HSE06 on r²SCAN geometries gives 1.5×10²¹ cm⁻³ Al-doped Si₃Ge (P-4m2 host, Ge-site dopant fraction 12.5%) (ordered alloy, periodic array of neutral dopants, at the undoped r2SCAN lattice, no spin-orbit coupling) (remark: this method missed its lab check) a plasma effective mass of holes (undoped host, rigid bands, same carrier density) of 0.375 mₑ and an unscreened intraband plasma energy ħω_p of the dopant-free host with the Fermi level rigidly shifted to the same hole density of 2.36 eV.